Formula & System & Theory & Remark & Core-level Si 2p3/2 binding energy (from the vacuum level of the adsorbate-free surface, calibrated to one measured line) [eV] & Core-level Si 2p3/2 binding-energy shift (relative to the substrate's own line) [eV] \\
\hline
Si(111), with one H on each top Si atom & surface Si atom (bonded to 3 Si, and to Hf of the adsorbate; 0.1 Å above the adsorbate-free surface's top heavy atom) beside the adsorbed product of the step Si-H* + HfCl4 → Si-HfCl3* + HCl, coverage 0.87 per nm² & HSE06 ΔSCF on r2SCAN+rVV10 geometries & its lab check passed, but had no case like this; the product may have lower forms & 103.86 & -0.21 \\
α-cristobalite SiO$_2$(101) with 4.9 Q³ silanols/nm² & Si atom (in C4H12NOSi; bonded to O, N and C, and to O of the surface) of the adsorbed product of the step O-SiMe2(NMe2)* + N2O → O-SiMe(NMe2)(OMe)* + N2 (earlier: SiMe2(NMe2)2 binds at O-H and loses NMe2 as HNMe2), at a coverage of 0.61/nm² & PBEsol ΔSCF on r2SCAN+rVV10 geometries & its lab check passed, but had no case like this; the product may have lower forms & 107.59 & -0.82 \\